Simulation summary

When the gas-phase oxidative addition MoCl4 + N2H4 → Mo(NH2)2Cl4 is calculated with r²SCAN-D4//ωB97X-D3(BJ) (remark: the same calculation in ωB97M-V missed its lab check on transition metals' reaction enthalpies; the path may end in a higher isomer of the product), the heat of reaction ΔH at 298 K is -129.0 kJ mol⁻¹.
We ran CCSD(T)//PBE0-D3(BJ) on the gas-phase reaction SiHCl3 + H2O → SiHCl2(OH) + HCl and found that its heat of reaction at 298 K (ΔH, negative if exothermic) is -19.7 kJ mol⁻¹.
We ran PBE0-D3(BJ)//ωB97X-D3(BJ) on the gas-phase protolysis Cu(iPr-amd) + N2H4 → Cu(NH2NH) + HiPr-amd (HiPr-amd: N,N'-diisopropylacetamidine, iPr-amd: N,N'-diisopropylacetamidinate) (remark: the same calculation in ωB97M-V missed its lab check on transition metals' reaction enthalpies) and found that its heat of reaction ΔH at 298 K is 68.2 kJ mol⁻¹.
We ran rev-vdW-DF2//PBE0-D3(BJ) on the gas-phase reaction Al(N(CH3)2)Cl2 → Al(CH3NCH2)Cl2 + H (remark: not checked against measurements) and found that its ΔH_rxn at 298 K is 375.1 kJ mol⁻¹.
We ran RPBE//PBE0-D3(BJ) on the gas-phase reaction CH3NH2 → CH2NH2 + H (remark: not checked against measurements) and found that its ΔH_rxn at 298 K is 358.3 kJ mol⁻¹.
When the gas-phase reaction Al(acac)Cl2 → AlCl2 + acac (acac: acetylacetonate) is calculated with optB88-vdW//PBE0-D3(BJ) (remark: not checked against measurements), the ΔH_rxn at 298 K is 557.9 kJ mol⁻¹.
We ran ωB97M(2)//PBE0-D3(BJ) on the gas-phase reaction Ir(MeCp)(cod) → Ir(cyclo[CH2CH2CHCHCH2CHCHCH])(MeCp) + H (cod: 1,5-cyclooctadiene) (remark: not checked against measurements) and found that its ΔH_rxn at 298 K is 385.6 kJ mol⁻¹.
When the gas-phase formation of Cu(CH₃O) and HI from CuI and CH₃OH by protonolysis is calculated with PBE0-D3(BJ)//ωB97X-D3(BJ) (remark: the same calculation in ωB97M-V missed its lab check on transition metals' reaction enthalpies), the heat of reaction ΔH at 298 K is 176.4 kJ mol⁻¹.
When BBr₃ + AlCl₃ → BBr₂Cl + AlBrCl₂ (gas-phase ligand exchange) is calculated with CCSD(T)//ωB97X-D3(BJ) (remark: not checked against measurements), the heat of reaction ΔH at 298 K is -7.5 kJ mol⁻¹.
When the gas-phase reaction HCl + Si(O)(OSiH3)2 → SiCl(OH)(OSiH3)2 (second reactant: a molecular model of a silanone, which is an Si=O; surface modeled: silica) is calculated with PBE0-D3(BJ)//ωB97X-D3(BJ) (remark: not checked against measurements), the heat of reaction ΔH at 298 K is -289.5 kJ mol⁻¹.
When the gas-phase reaction Al(CH3CH(CH3)O)Cl2 → Al(CH3CH(CH3)O)Cl + Cl is calculated with optB88-vdW//PBE0-D3(BJ) (remark: not checked against measurements), the ΔH_rxn at 298 K is 466.2 kJ mol⁻¹.
We ran CCSD(T)//PBE0-D3(BJ) on the gas-phase reaction BaEt2 → BaHEt + C2H4 (remark: not checked against measurements) and found that its heat of reaction at 298 K (ΔH, negative if exothermic) is 93.7 kJ mol⁻¹.